| Compound | Space group | Functional | Remark | Mixing energy relative to Pb₄Se₃Te and Pb₄S₃Te in the Fmmm structure [meV/atom] |
|---|---|---|---|---|
| Pb₈Se₃S₃Te₂ | F222 | HSE06 | doubtful: the cell and its end members may not have kept one structure | 12.02 |